- VSnO4 (I4_1md, no. 109): HSEsol (remark: doubtful: the cell and its end members may not have kept one structure) energy of mixing ΔE_mix (reference states: SnO2 and VO2, both in space group P42/mnm) 12.43 meV/atom